First-principles data

pristine TiN(100) against an amorphous Al₂O₃ surface carrying 7.2 OH groups per nm², initial uptake of Mo(C6H6)2 after the inhibitor bis(dimethylamino)dimethylsilane (100 Pa; a full layer wherever it stays), precursor partial pressure 10 Pa / transition-state theory on optB88-vdW//r²SCAN+rVV10 (no better than guessing on published processes) (remark: r2SCAN+rVV10 missed its lab check on sticking probabilities; first steps on ideal surfaces, not a film's selectivity; one patch of a glass that a learned potential made; the slab has a lower form; this approach missed its lab check on selectivity; uptake on TiN(100) is rough) / orders of magnitude in uptake-rate ratio, TiN(100) over Al₂O₃, at 150 °C: 3.9